Computed values

Task: estimate the PBEsol on HSE06 geometries result for the Al–F complex (Al_Ge–F_O) in α-quartz germanium dioxide (charge +1, spin 1/2, about C1 symmetry, nucleus: Ge with 4 O at 1.73 to 1.74 Å, 3.54 Å from the atom with the most spin) (remark: HSE06, which gave the structure, may spread the hole too far; the isotropic part lacks core polarization).
Answer: isotropic component of the germanium-73 hyperfine tensor 2.61 MHz and uniaxial part (A∥ − A_iso)/2 of the Ge-73 hyperfine tensor -0.05 MHz

Task: estimate the r²SCAN result for interstitial Pt in 3C-SiC in F-43m (in the lowest form on its migration path) (remark: a rival form or path lies close; not checked against measurements).
Answer: lowest principal value of the defect elastic dipole, q = +2, Fermi energy at the valence-band maximum (expansion positive) 26.9 eV, intermediate principal value of the elastic dipole tensor (positive = expansive) for charge state +2, Fermi level at the VBM 27.9 eV and largest principal value of the elastic dipole tensor in charge state +2 with the Fermi level at the VBM (positive for lattice expansion) 47.1 eV

Q: What does harmonic transition-state theory on r2SCAN+rVV10//rev-vdW-DF2 give for the reaction Ni(tmeda)Cl2* → Ni(CH3N(CH2)CH2CH2N(CH3)CH3)Cl2* + H* on Al/Ni-terminated NiAl(110) precovered with 11.0 H per nm² (1.64 nm² cell, tmeda: tetramethylethylenediamine) (remark: the same calculation in rev-vdW-DF2 missed its lab check on clean surfaces' barriers; any barrier to entering the layer is left out; may be too fast, as any rise to the separated fragments isn't counted; may be bound too weakly, as this method favours another spin)?
A: The log10(reaction probability per collision from the gas) at 300 °C, site blocking by the layer ignored is -5.0.

Q: What does transition-state theory on r2SCAN+rVV10 give for the reaction O-H* + Al(OMe)3 → O-Al(OMe)2* + MeOH (first ligand exchange) on hydroxylated α-Al2O3(0001) surface with 15.3 nm⁻² of bridging OH (lateral cell size 1.37 nm²) (remark: this method missed its lab check on barriers; the products lie above the transition state)?
A: The log10 surface reaction rate constant (s⁻¹, from the adsorbed state, 100 °C) is 9.9, the log10 surface reaction rate constant (s⁻¹, from the adsorbed state, 200 °C) is 10.6, the log10 surface reaction rate constant (s⁻¹, from the adsorbed state, 300 °C) is 11.0 and the log10 surface reaction rate constant (s⁻¹, from the adsorbed state, 400 °C) is 11.3.

Task: estimate the RPBE on r2SCAN geometries result for Pt diffusing by the vacancy mechanism in Ti2AlC (titanium aluminum carbide) in P6_3/mmc (Al-site substitutional–vacancy pair, vacancy also on the Al site) (remark: not checked against measurements; activation energies built on it missed their lab check).
Answer: migration energy in the (001) plane 0.86 eV and maximum saddle-point energy of the dopant-moving jumps, with the lowest dopant–vacancy pair as zero 0.23 eV

Task: estimate the HSE06 on r2SCAN geometries result for the F-43m phase of BAs with C-for-B substitution at 6.25% of the B positions (doping level 2.3×10²¹ cm⁻³) (periodic dopants in charge state q = 0, undoped lattice parameters from r2SCAN, w/o SOC) (remark: not checked against measurements).
Answer: E(lowest split CBM level, doped) − E_CBM(undoped) -0.262 eV, unfolded spectral weight of the lowest component of the split conduction band minimum 86 %, energy of the second-lowest split conduction-band-edge level in the doped crystal relative to the undoped edge 0.639 eV and unfolding weight of the second CBM sublevel in order of increasing energy 12 %

Q: What does HSE give for oxygen vacancy in amorphous indium–hafnium–zinc oxide (In:Hf:Zn atomic ratio 3:1:2) (site average, EF at the conduction-band edge, referenced to ½O2) (remark: a learned potential made the glass; not checked against measurements; some of its traps are shallow in r2SCAN, and may ionise in a larger cell; at some sites another trap is over 1 eV lower)?
A: The formation energy in charge state 0 is 3.73 eV.

Q: What does HSE give for the Li–Sn complex (Li_Ga–Sn_Ga) in wurtzite gallium nitride (charge 0, spin 1/2, about C1 symmetry, nucleus: Ga with 4 N at 1.94 to 1.95 Å, 3.51 Å from the atom with the most spin) (remark: the isotropic part lacks core polarization)?
A: The A_iso(⁶⁹Ga) is -10.3 MHz and the Ga-69 dipolar hyperfine constant A_dip (A∥ = A_iso + 2A_dip) is 0.47 MHz.

Task: estimate the HSE result for Sn incorporated on the Mg sublattice (Sn_Mg) in ordered Mg0.125Zn0.875Se in F-43m (ordered compound, μi set to the pure elements) (remark: not checked against measurements).
Answer: defect formation enthalpy with the Fermi energy at midgap 2.99 eV, most stable charge state with the Fermi level at midgap 2 e, defect formation energy of the +2 charge state for EF at the valence band edge 0.50 eV, defect formation energy of the +1 charge state for EF at the valence band edge 1.93 eV and defect formation energy of the 0 charge state for EF at the valence band edge 3.70 eV

Q: What does rev-vdW-DF2//r2SCAN+rVV10 give for the etch step HCl(g) → Cl (on 1 Si) + H (on 1 N) (HCl splitting its H-Cl bond, starting over Si and N) on clean β-Si3N4(10-10) surface (1.32 nm² slab model) (remark: not checked against measurements; other bonds change too)?
A: The energy of the same dissociation from the separated reactants to its lowest product found, which may be bonded otherwise than in the equation is -4.01 eV.

Task: estimate the PBEsol on HSE06 geometries result for the Si–N complex (Si_Hf–N_i) in monoclinic hafnium oxide in P2_1/c (charge +2, spin 1/2, about C1 symmetry, nucleus: O with 3 Hf at 2.05 to 2.13 Å, 2.51 Å from the atom with the most spin).
Answer: isotropic ¹⁷O HFCC -4.89 MHz, ¹⁷O anisotropic HFCC A_aniso (A∥ = A_iso + 2A_aniso) -2.25 MHz and Voronoi spin population of the atom 0.015 electrons

Q: What does r²SCAN give for an O atom (bonded to 2 Ga and 1 Zn; 3.15 Å from the defect) at an O vacancy holding one H (charge +1; as H on metal; the missing O was bonded to 3 Ga; nearest metals Ga at 1.7 Å, Ga at 2.3 Å, Ga at 2.5 Å, Ga at 2.9 Å and Ga at 3.3 Å) in amorphous Ga-Zn-O with Ga:Zn = 5:1 (remark: not checked against measurements; a learned potential made the glass; without the cell's charged background, about 0.2 eV higher per unit of positive charge; with the core hole its sign may differ)?
A: The initial-state contribution to the O 1s binding energy shift from the average over O atoms in the defect-free film is -0.60 eV and the initial-state chemical shift of the O 1s XPS binding energy from the same atom's defect-free value is -0.05 eV.

Task: estimate the HSE06 on r2SCAN+rVV10 geometries result for P42/nmc HfO2 with 12.5% of the cations replaced by La and compensating V_O on 3.12% of O sites, in a layered dopant ordering that fills neighbouring cation planes one after another perpendicular to the polar phase's a axis (no applied stress or strain, modeled with a Hf28La4O62 cell) (remark: the same calculation in r2SCAN+rVV10 missed its lab check; the tetragonal cell is distorted, and is tetragonal only on average).
Answer: total energy difference with respect to the polar Pca2_1 polymorph -34.1 meV per formula unit

Q: What does RPBE on rescaled r2SCAN geometries give for a free-standing (111) slab, 2.97 nm thick, of OsSi (osmium monosilicide) in Pm-3m (atomic layers: 35, termination: Si on both faces) (remark: this method missed its lab check on elements' work functions)?
A: The work function Φ is 4.92 eV.

Task: estimate the rev-vdW-DF2 result for Mo(111) with one top-layer Mo atom replaced by In.
Answer: In height above the topmost atoms of the clean surface 0.50 Å, distance of In from the ideal lattice position 0.50 Å, r(In–nearest Mo) 2.91 Å, Bader charge on In -0.02 e and maximum host-atom displacement Δr_max 0.08 Å

Task: estimate the PBEsol + harmonic transition-state theory on rescaled r2SCAN geometries and vibrations result for O interstitial migration in TaSi2 (tantalum disilicide) in P6_222 (direction of highest diffusivity, in the (001) plane, exposed to O2 at 1 bar, treated as a dilute solid solution with no compound precipitation) (remark: not checked against measurements; reaching this path from the most stable site may cost more).
Answer: common logarithm of the permeability coefficient in atoms per metre per second at 100 °C 11.8, common logarithm of the permeability coefficient in atoms per metre per second at 400 °C 14.4 and common logarithm of the permeability coefficient in atoms per metre per second at 800 °C 15.7